First-principles data

Na2TlBiI6 (R3), neutral interstitial H atom, 30-atom supercell, referenced to the pure elements | PET-OMat-S (machine-learned potential) | energy of formation 1.45 eV
InGa4PSb4 (R3m), neutral Ga self-interstitial, 30-atom supercell, referenced to the pure elements | r2SCAN | energy of formation 1.89 eV
ZrTiGe2O8 (Cm), neutral Ti-on-Ge antisite (5-fold site), 36-atom supercell, referenced to the pure elements | r2SCAN (remark: doubtful: it includes the strain energy of another functional's geometry) | energy of formation -5.07 eV
MgScAu4Al2 (R-3m), neutral vacant Mg site, 32-atom supercell, referenced to the pure elements | HSE06 (remark: doubtful: it includes the strain energy of another functional's geometry) | energy of formation 1.10 eV
BeZnTe2 (P3m1), neutral Te self-interstitial, 36-atom supercell, referenced to the pure elements | r2SCAN+D4 | energy of formation 2.89 eV
TiTaC2 (P4/mmm), neutral vacant Ti site, 32-atom supercell, referenced to the pure elements | PBEsol | energy of formation 6.75 eV
HfZrCu6 (Pmm2), neutral vacant Cu site (site 4 of 4), 32-atom supercell, referenced to the pure elements | r2SCAN+SOC (remark: doubtful: it includes the strain energy of another functional's geometry) | energy of formation 0.92 eV
Zr2TiS6, neutral vacant S site (next to 1 Ti and 2 Zr) in a sheet, 27-atom supercell, referenced to the pure elements | r2SCAN (remark: doubtful) | energy of formation 2.78 eV
LaScGa2 (P4/mmm), neutral La vacancy, 32-atom cell, from the pure elements | OFR2 (remark: doubtful: it includes the strain energy of another functional's geometry) | energy of formation 1.74 eV
LiVF6 (C2/m), neutral vacant Li site, 32-atom supercell, referenced to the pure elements | PBEsol | energy of formation 7.49 eV
Sc2PtPd (Fm-3m), neutral Pd-on-Pt antisite, 32-atom cell, from the pure elements | HSE06 (remark: doubtful: it includes the strain energy of another functional's geometry) | energy of formation 0.79 eV
SrPd2Bi (R-3m), neutral Pd self-interstitial, 32-atom supercell, referenced to the pure elements | MACE-MPA-0 (machine-learned potential) | energy of formation -0.15 eV
Sr2IrCu3Ga4 (P-4m2), neutral Cu-on-Ga antisite (site 3 of 3), 30-atom supercell, referenced to the pure elements | BEEF-vdW (remark: doubtful: it includes the strain energy of another functional's geometry) | energy of formation 1.00 eV
ZrTaIr6 (P4/mmm), neutral Zr-on-Ta antisite, 32-atom supercell, referenced to the pure elements | PBEsol | energy of formation -0.16 eV
VTa4NbC6 (P-3m1), neutral vacant vanadium site, 48-atom supercell, referenced to the pure elements | rev-vdW-DF2 (remark: doubtful: it includes the strain energy of another functional's geometry) | energy of formation 4.56 eV
TaWS4 (R3m), neutral vacant Ta site, 24-atom supercell, referenced to the pure elements | MACE-MPA-0 (machine-learned potential) (remark: doubtful: it includes the strain energy of another functional's geometry) | energy of formation 5.41 eV